At the a learned potential, quasi-harmonic to first order, on a structure that the potential relaxed and DFT didn't level, TcCdB4 (space group Pbam) shows an axial thermal expansivity (1/c)(dc/dT) at 300 K from an ML potential of 6.8 10⁻⁶/K.
At the a learned potential, quasi-harmonic to first order, on a structure that the potential relaxed and DFT didn't level, the Mg-Ni-Be compound Mg₂Ni₃Be (space group R3̄m) shows an axial thermal expansivity (1/c)(dc/dT) at 300 K from an ML potential of 13.2 10⁻⁶/K.